Computed values

NiAl in #221, vacancy-mediated rhenium diffusion, substitutional on the Ni site, paired with a Ni vacancy, chemical potentials limited by the elemental phases or spontaneous vacancy formation, competing compounds neglected
functional: DFT-r2SCAN
remark: this method missed its lab check; diffusion in real samples may be far faster
Ea for diffusion, equilibrium cv, Ni-rich: 4.66 eV
Ea for diffusion, equilibrium cv, Al-rich: 3.60 eV

Ge, nearest-neighbor S(Ge)–Sn(Ge) pair, spin magnetic moments of 1 and 0 μB in charge states +1 and 0, respectively
functional: DFT-HSE06
remark: it has rearranged away from the named sites; from an extrapolated curve; such values missed their lab check
lattice relaxation energy in charge state +1, starting from the relaxed structure of charge state 0: 0.68 eV

bixbyite In2O3 in Ia-3, Tc on In's site, charge +3, spin 1/2, on the In site with 6 O at a mean 2.19 Å, about C2 symmetry, nucleus: O with 1 Tc at 1.85 Å and 3 In at 2.34 to 2.42 Å, 1.85 Å from the atom with the most spin, mean of 2 alike
functional: r²SCAN on HSE06 geometries
¹⁷O quadrupolar coupling constant CQ: 3.43 MHz
local spin population from Voronoi analysis: 0.085 electrons

MgO in Fm-3m, Ga on Mg's site next to Ti on Mg's site, charge -1, spin 1, about C2v symmetry, nucleus: O with 5 Mg at 2.08 to 2.12 Å and 1 Ti at 2.28 Å, 2.28 Å from the atom with the most spin, mean of 2 alike
functional: DFT-HSE06
¹⁷O isotropic hyperfine coupling constant: 1.00 MHz
anisotropic ¹⁷O hyperfine coupling constant b (A∥ = a + 2b): -1.00 MHz
¹⁷O quadrupolar coupling constant CQ: -0.47 MHz
asymmetry parameter of the electric-field-gradient (EFG) tensor: 0.01
local spin population from Voronoi analysis: 0.019 electrons

Si, nearest-neighbor Ge(Si)–Se(Si) pair, charge +1, spin 1/2, about C3v symmetry, nucleus: Si with 4 Si at 2.35 to 2.36 Å, 5.78 Å from the atom with the most spin, mean of 3 alike
functional: PBEsol on HSE06 geometries
remark: probably depends on the cell's size; the isotropic part lacks core polarization
isotropic HFCC of ²⁹Si: -16.6 MHz
A_dip(²⁹Si) (A∥ = A_iso + 2A_dip): -0.47 MHz

amorphous In-Ga-Zn oxide (In:Ga:Zn = 3:2:1), H atom (neighbours Ga at 1.76 Å (which has 4 O), In at 1.84 Å (5 O); nearest O at 2.30 and 2.33 Å) at an O vacancy with one H 3.4 Å away (charge 0; as H on metal; the missing O was bonded to 2 In and 2 Ga; the metals nearest to the vacant site are Ga at 1.9 Å, In at 2.0 Å, Zn at 2.2 Å, Ga at 2.9 Å and Zn at 3.7 Å)
functional: DFT-r2SCAN
remark: not checked against measurements; a learned potential made the glass; this form is never the stable one in HSE06
¹H a_iso: 29.2 MHz
A_min(¹H) (hyperfine principal value of smallest magnitude): 27.5 MHz
intermediate-magnitude principal value of the ¹H hyperfine tensor: 28.2 MHz
¹H hyperfine interaction along the principal axis of strongest coupling: 32.0 MHz

amorphous ternary oxide containing indium and zinc in a mole ratio of 1 to 3, Zn atom (bonded to 4 O; 2.37 Å from the defect) (the higher in shift of 2 such) at interstitial H (charge -1; as H on metal; nearest metals Zn at 1.6 Å, Zn at 2.4 Å, Zn at 2.4 Å, Zn at 2.7 Å and Zn at 3.2 Å)
functional: DFT-r2SCAN
remark: not checked against measurements; a learned potential made the glass; usually not the lowest form at this charge; includes a lasting rearrangement of the glass; without the cell's charged background, about 0.2 eV higher per unit of positive charge; with the core hole its sign may differ
initial-state ΔBE(Zn 1s) vs. the Zn mean in the defect-free film: -0.05 eV
initial-state chemical shift of the Zn 1s XPS binding energy from the same atom's defect-free value: -0.15 eV

hydrogenated amorphous silicon (a-Si:H) containing 10% hydrogen (H₁₂Si₁₀₈ supercell), reaction Si-Si + H2S → Si-SH + H-Si of one molecule with one Si-Si bond, bond length 2.29 Å at one typical site, Si under attack bonded to 1 H and 3 Si, leaving Si to 4 Si, inclined 103°, 113° and 123° to the bond
functional: PBE0-D3(BJ) on r²SCAN+rVV10 geometries
remark: a learned potential made the glass; the attacked bond doesn't fully break
calculated HOMO–LUMO gap of the transition-state cell at Γ: 2.10 eV
calculated HOMO–LUMO gap of the product cell at Γ: 1.90 eV

AlN, nearest-neighbor Zn(Al)–Zr(Al) pair, lowest-energy configuration for each charge state
functional: DFT-r2SCAN
remark: not checked against measurements
donor level (0/+1) above Ev: 0.08 eV
∂(ε(+1/0) − E_VBM)/∂P: 0 meV/GPa
pressure coefficient of the (+1/0) transition level relative to the conduction band, as depth below the CBM: 42 meV/GPa

pristine β-Si₃N₄(0001), surface N atom (bonded to H and 2 Si; 0.3 Å below the adsorbate-free surface's top heavy atom) beside reacted SiH(NMe2)3 (split into C6H18N3Si (on N and Si) and H (on N)), at a coverage of 0.67/nm²
functional: HSE06 ΔSCF on r²SCAN+rVV10 geometries
remark: its lab check passed, but had no case like this; the surface is metastable, as it has a lower form; other products may be lower
N 1s binding energy (referenced to the vacuum level of the adsorbate-free surface, calibrated to one measured line): 403.60 eV
N 1s binding energy shift relative to the substrate peak: 0.95 eV

4H-SiC, nearest-neighbor Al(Si)–Si(C) pair, 4H polytype, charge 0, spin 1/2, on the quasi-cubic site of C and the quasi-cubic site of Si, about C3v symmetry, nucleus: Si with 4 C at 1.87 to 1.92 Å, 4.73 Å from the atom with the most spin, mean of 3 alike
functional: DFT-HSE06
remark: the isotropic part lacks core polarization
isotropic HFCC of ²⁹Si: -10.9 MHz
A_dip(²⁹Si) (A∥ = A_iso + 2A_dip): -2.44 MHz

wurtzite ZnO(10-10) bearing 11.9 F per nm² after fluorination, F atom (in ClF; bonded to Cl) of reacted ClF3 (split into ClF2 (on O and Zn) and F (on Zn)), at a coverage of 0.75/nm²
functional: r²SCAN ΔSCF on r²SCAN+rVV10 geometries
remark: not checked against measurements; the surface is metastable, as it has a lower form; other products may be lower
ΔEIS(F 1s) relative to F bonded to Cl in gaseous ClF₃, averaged over 3 such F atoms: 1.91 eV

Cu in Fm-3m, ordered alloy with Ru on 1 of 16 Cu sites, neutral Cu15Ru cell of symmetry Im-3m, in tension along [110], other stresses relaxed
functional: DFT-r2SCAN
remark: run without spin, though a magnetic state lies lower at the highest stress
spacing of the Cu-Cu neighbours stretched most by the load at 7.5% strain in tension: 2.756 angstrom
spacing of the Cu-Cu neighbours stretched most by the load at 10% strain in tension: 2.834 angstrom

MoO₂Cl₂/NiO(100), clean surface, adsorbed without dissociation, 0.73/nm²
functional: r²SCAN+rVV10
remark: not checked against measurements; no Hubbard U
adsorption energy (negative if bound): -2.02 eV

amorphous Ga-Zn oxide (Ga:Zn = 5:1), O atom (bonded to 2 Ga and 1 Zn at 1.81 to 1.95 Å), defect-free, quenched sample 3
functional: DFT-r2SCAN
remark: such values missed their lab check; a learned potential made the glass
¹⁷O quadrupolar coupling constant C_Q: 4.95 MHz
EFG tensor asymmetry: 0.27

amorphous In-Ga-Zn oxide (In:Ga:Zn = 10:1:1), O atom (neighbours In at 2.08 Å (which has 5 O), In at 2.09 Å (5 O), In at 2.19 Å (5 O), In at 2.39 Å (6 O)), defect-free, quenched sample 5, 1 eV broadening, energy scale calibrated to ZnO's measured peak
functional: r²SCAN with a full core hole
remark: not checked against measurements; a learned potential made the glass
O K-edge XANES peak height (absolute cross section, peak 1 of 2): 1.13 Mb
absolute height of the 2nd of 2 peaks in the oxygen K-edge absorption spectrum: 0.81 Mb